Mn3Pt12Au (P4/mmm) | DFT-r2SCAN | field gradient Vzz (Au): 3.71 ×10²¹ V/m² | field gradient's asymmetry (Au): 0.00 | quadrupole coupling size (Au): 49.0 MHz | highest NQR line (Au): 24.5 MHz
Ba2AgAuP2 (P-6m2) | r2SCAN+rVV10 | field gradient Vzz (Au): 55.2 ×10²¹ V/m² | field gradient's asymmetry (Au): 0.00 | quadrupole coupling size (Au): 730 MHz | highest NQR line (Au): 365 MHz